Simulation summary

When a cubic Co2MnGa(100)/cubic CaSe(100) Schottky contact is calculated with r2SCAN+rVV10 with HSE06 band edges (remark: this method failed a lab check: a barrier's change between two metals on one substrate), the φ_Bn is 0.619 eV and the φ_Bp is 2.23 eV.

We ran r2SCAN+rVV10 with HSE06 band edges on a cubic LaSe(100)/tetragonal BaO2(001) Schottky contact (remark: this method failed a lab check: a barrier's change between two metals on one substrate) and found that its φ_Bn is 0.249 eV and its φ_Bp is 3.61 eV.

We ran r2SCAN+rVV10 with HSE06 band edges on a rhombohedral Bi3Se4(0001)/monoclinic BaTi2O5(001) Schottky contact (remark: this method failed a lab check: a barrier's change between two metals on one substrate) and found that its φ_Bn is 2.69 eV and its φ_Bp is 0.880 eV.

When a fcc Pt(110)/cubic Ag2O(110) Schottky contact is calculated with r2SCAN+rVV10 with HSE06 band edges (remark: this method failed a lab check: a barrier's change between two metals on one substrate), the φ_Bn is 0.393 eV and the φ_Bp is 0.637 eV.

We ran r2SCAN+rVV10 with HSE06 band edges on Pd(111) bonded to LaScO3(001) and found that its φ_Bn is 3.01 eV.

When a bcc W(110)/rhombohedral AgScO2(01-12) Schottky contact, coincidence cell 2 is calculated with r2SCAN+rVV10 with HSE06 band edges (remark: this method failed a lab check: a barrier's change between two metals on one substrate), the φ_Bn is 1.05 eV and the φ_Bp is 2.48 eV.

When P63/mmc Zr(0001) on P-3m1 BaMg2Bi2(0001) is calculated with r2SCAN+rVV10 with HSE06 band edges (remark: this method failed a lab check: a barrier's change between two metals on one substrate), the φ_Bn is 0.160 eV.

We ran r2SCAN+rVV10 with HSE06 band edges on a fcc Cu(110)/monoclinic ScNbO4(010) Schottky contact, coincidence cell 4 (remark: this method failed a lab check: a barrier's change between two metals on one substrate) and found that its φ_Bn is 0.867 eV and its φ_Bp is 4.27 eV.

When 1L-InSe in contact with Ni(100) is calculated with r2SCAN+rVV10 with HSE06 band edges (remark: the sheet didn't stay whole; this method failed a lab check: a barrier's change between two contacts, against spectra), the φ_Bn is 0.506 eV and the φ_Bp is 1.91 eV.

We ran r2SCAN+rVV10 with HSE06 band edges on an orthorhombic Pd2B(010)/zircon-type HfSiO4(110) Schottky contact (remark: this method failed a lab check: a barrier's change between two metals on one substrate) and found that its φ_Bn is 2.14 eV and its φ_Bp is 5.15 eV.

When a trigonal TiTe2(0001)/cubic AlAs(110) Schottky contact is calculated with r2SCAN+rVV10 with HSE06 band edges (remark: this method failed a lab check: a barrier's change between two metals on one substrate), the φ_Bn is 1.13 eV and the φ_Bp is 0.851 eV.

We ran r2SCAN+rVV10 with HSE06 band edges on a δ-Ni2Si(001)/foordite SnNb2O6(100) Schottky contact (remark: this method failed a lab check: a barrier's change between two metals on one substrate) and found that its φ_Bn is 0.914 eV and its φ_Bp is 1.57 eV.

When a fcc Pd(110)/half-Heusler ThNiSn(110) Schottky contact is calculated with r2SCAN+rVV10 with HSE06 band edges (remark: this method failed a lab check: a barrier's change between two metals on one substrate), the φ_Bn is 0.0107 eV and the φ_Bp is 0.221 eV.

We ran r2SCAN with hybrid band edges on La0.5Ta0.5O1.71N0.19 on a 4H-SiC substrate (remark: a learned potential made the glass; this method failed a lab check: barrier for electrons) and found that its conduction band discontinuity (La0.5Ta0.5O1.71N0.19 minus 4H-SiC) is 0.292 eV.

We ran r2SCAN+rVV10 with HSE06 band edges on a cubic TaN(100)/cubic Na2Se(110) Schottky contact (remark: this method failed a lab check: a barrier's change between two metals on one substrate) and found that its φ_Bn is 0.221 eV and its φ_Bp is 2.73 eV.

When Fm-3m Ag(100) on Pmn21 Te2SO7(010) is calculated with r2SCAN+rVV10 with HSE06 band edges (remark: this method failed a lab check: a barrier's change between two metals on one substrate), the φ_Bn is 0.363 eV and the φ_Bp is 4.46 eV.